1. In₂Al₃As₃Bi₂ [R3m, No. 160]: LDA computed energy gap 0.00 eV
2. SnHf₂ [Cmmm, No. 65], (100) in-plane biaxial strain of +1%: GGA-PBEsol DOS within ~0.2 eV of EF 0.675 states/eV per atom, E_strain 1.829 meV/atom, average of the two in-plane principal stresses (tension taken as positive) 1.320 GPa
3. IrNaSe₂ [R3m, No. 160]: LDA effective mass of electrons 0.25 mₑ
4. WHfNbO6 [P312]: LDA atomic volume 11.2 Å^3/atom
5. CuCdLa₂Si₂ [P6̄m2, No. 187]: PET-OMat-S (machine-learned potential) lowest zone-centre optic mode frequency (negative when imaginary) 62.10 1/cm
6. InIr₃ [Pm3̄m, No. 221]: SG4 isotropic Poisson ratio (VRH) 0.344, polycrystalline longitudinal elastic wave velocity vl 4.703 km s⁻¹, aggregate shear-wave velocity VS 2.292 km s⁻¹, θD from the mean sound velocity 309.1 K
7. Ga₄ScN₅ [I4/m, No. 87]: RPA@r2SCAN heat of formation -0.53 eV atom⁻¹
8. SnMnAg₂Se₄ [I4̄2m, No. 121]: SevenNet-l3i5 (machine-learned potential) atomic volume 27.7 Å^3/atom
9. WS₃ [P4/ncc, No. 130]: r²SCAN heat of formation -0.43 eV atom⁻¹
10. Hg₅Ir₂ [C2/m, No. 12], constrained to the Ir₂Ag₅ lattice: r²SCAN ⟨dNN⟩ 2.756 Å, average nearest-neighbor distance at the 12-coordinate Hg site 2.870 Å
11. MgFrI₃ [P6₃/mmc, No. 194]: r²SCAN heat of formation -1.61 eV atom⁻¹
12. AlGaS₂Se [Cm, No. 8], uniaxially strained by +2.4% along [010]: GW (G0W0@HSE06) computed energy gap 3.57 eV